Simulation summary

| Formula | Symmetry | Method | Remark | Hole effective mass (harmonic mean over directions) [m0] |
|---|---|---|---|---|
| RaPbSeO₆ | No. 149 | LDA | doubtful | 5.766 |